Calculated properties

We ran r2SCAN on Zr8ON2 (C2/m) and found that its plasma frequency is 2.47 eV, its rms Fermi velocity is 2.61 ×10⁵ m/s, its resistivity times mean free path is 23.3 ×10⁻¹⁶ Ω m², its lowest plasma frequency is 2.31 eV, its highest plasma frequency is 2.64 eV and its resistivity times mean free path along best axis is 21.1 ×10⁻¹⁶ Ω m².
We ran HSE06 on Sr$_3$NiNb$_2$O$_9$ (#164) and found that its computed least direct gap is 4.28 eV.
When BaZr(BO3)2 (R-3c) is calculated with r2SCAN shifted to the HSE06 gap, the onset of direct absorption at 1 per μm is 6.49 eV, the computed onset above band gap is 0.45 eV, the onset of direct absorption at 10 per μm is 6.68 eV, the direct absorption at 589 nm is 0.00 per μm and the efficiency of an ideal solar cell 0.5 μm thick by direct absorption is 0.0 %.
We ran r2SCAN+rVV10 on KMgHgCl$_5$ (#15) and found that its volume is 26.5 Å³ per atom.